We ran HISS on extra In atom at an interstitial site near the amorphous Al2O3/amorphous InGa3Zn2O8 interface (5.7 Å into the amorphous InGa3Zn2O8 from interface 2, bonded to 6 O at charge +3, bonded to 1 In + 3 O at charge +1) (remark: one site in one model; one charge is only metastable; the glass itself may hold the carrier; not converged with the cell's size; the same calculation in HSE06 missed its lab check) and found that its ε(+3/+2) − E_VBM, a-InGa3Zn2O8 is 4.46 eV.